Within HSE06 on r²SCAN geometries, an O atom (bonded to 1 In, 1 Ga and 1 Zn at 1.84 to 2.05 Å) in low-density a-InGaZnO4 model with ρ = 5.24 g·cm⁻³ (no defects, quench #3) (remark: such values missed their lab check; a learned potential made the glass; the sign means little, as η is near 1) is found to have a nuclear quadrupole coupling constant C_Q of ¹⁷O of -4.94 MHz.